Simulation summary

Ge3Si3N8 (R3) (+2% biaxial strain in the (10-10) plane) was studied in PET-OMat-S (machine-learned potential), where its strain energy E<sub>s</sub> equals 11.39 meV atom⁻¹ and its mean in-plane stress (negative in compression) equals 8.368 GPa.